CuCNSe (R3m) | WC | electron effective mass 0.59 electron masses
La2LuAlO6 (P21/c) | TASK (remark: doubtful) | electron effective mass 4.24 electron masses